Task: estimate the HSE03 result for AsF3 (P63/mmc).
Answer: calculated band gap 4.09 eV

Q: What does DFT (r2SCAN) give for Hf2O3 (C2/m) (+1.5% uniaxial strain along [010])?
A: The lattice constant a is 5.323 Å, the lattice constant b is 9.307 Å, the lattice constant c is 5.422 Å, the density is 10.41 g/cm³, the mean distance to the nearest neighbour is 2.133 Å and the shortest distance from Hf to its first shell of neighbours is 2.101 Å.